Simulation summary

In2LuAlSe4S2 (P1) / LDA (remark: doubtful: it includes the strain energy of another functional's geometry) / formation energy from the elements: -0.94 eV atom⁻¹
monoclinic MgY₄Se₇ (#8), +3% [010] uniaxial strain / r2SCAN (remark: doubtful: the cells may differ in a second way, such as a distortion that only some of them made, so their differences needn't come from the stated change) / calculated band gap: 1.14 eV